| compound | functional | remark | result |
|---|---|---|---|
| fcc Pt(110)/hexagonal Hf₅Si₃(10-10) junction | r2SCAN+rVV10 | - | work of separation 6.14 J m⁻²; minimum distance across the interface d_min 2.37 Å; contact potential across the interface 1.65 eV |
| bcc Cr(111)/fcc Cu(111) junction, fit 3 | r2SCAN+rVV10 | - | work of separation 2.97 J m⁻²; minimum distance across the interface d_min 2.30 Å; contact potential across the interface -1.11 eV |
| hexagonal Ti(0001)/PuBr3-type DyCl₃(010) junction, fit 2 | r2SCAN+rVV10 | this method failed a lab check: work of separation | work of separation 0.573 J m⁻² |
| cubic NbN(100)/cubic LaAlO₃(110) junction | r2SCAN+rVV10 | this method failed a lab check: work of separation | work of separation 1.65 J m⁻² |
| rhombohedral Th₃N₄(0001)/hexagonal MoTe₂(0001) junction | r2SCAN+rVV10 | - | work of separation 0.477 J m⁻²; minimum distance across the interface d_min 3.31 Å; interface dipole -0.134 eV |
| orthorhombic GeS(100)/hexagonal MoTe₂(0001) junction | r2SCAN+rVV10 | - | work of separation 0.343 J m⁻²; minimum distance across the interface d_min 3.57 Å; interface dipole 0.0775 eV |
| cubic ScAs(100)/rock-salt PaN(100) junction | r2SCAN+rVV10 | - | work of separation 1.64 J m⁻²; minimum distance across the interface d_min 2.88 Å; contact potential across the interface 1.64 eV |
| hexagonal Si₃N₄(0001)/cubic CaF₂(111) junction | r2SCAN+rVV10 | - | work of separation 1.99 J m⁻²; minimum distance across the interface d_min 1.70 Å; interface dipole 2.20 eV |
| bcc Nb(110)/orthorhombic PbZrO₃(100) junction | r2SCAN+rVV10 | this method failed a lab check: work of separation | work of separation 1.18 J m⁻² |
| tetragonal BaSrTi₂O₆(110) [perovskite (100)]/cubic SrTiO₃(100) junction | r2SCAN+rVV10 | - | work of separation 2.92 J m⁻²; minimum distance across the interface d_min 1.94 Å; interface dipole 2.90 eV |
| LiCl(110)–Ag(111) interface | r2SCAN+rVV10 | this method failed a lab check: a work of adhesion's change between two substrates | work of separation 0.470 J m⁻²; interfacial work of adhesion (bounded above by 2γ of the metal) 0.474 J m⁻²; contact angle 128 deg |
| Fm-3m YP(100) on P4/mmm TiAl(110) | r2SCAN+rVV10 | - | work of separation 2.16 J m⁻²; minimum distance across the interface d_min 2.50 Å; contact potential across the interface -0.133 eV |
| trigonal Ta₂C(0001)/tetragonal TlAlF₄(001) junction | r2SCAN+rVV10 | this method failed a lab check: work of separation | work of separation 0.530 J m⁻² |
| rhombohedral Ge₄As₂Te₇(0001)/rhombohedral Bi₂Te₂Se(0001) junction, fit 2 | r2SCAN+rVV10 | - | work of separation 0.246 J m⁻²; minimum distance across the interface d_min 3.64 Å |
| rhombohedral ZnSnO₃(11-20)/monoclinic SrNb₂O₆(010) junction, fit 2 | r2SCAN+rVV10 | - | work of separation 1.67 J m⁻²; minimum distance across the interface d_min 1.93 Å; interface dipole 0.775 eV |
| monoclinic Hf₂Te(001)/α-Al(110) junction | r2SCAN+rVV10 | - | work of separation 1.11 J m⁻²; minimum distance across the interface d_min 2.70 Å; contact potential across the interface -0.649 eV |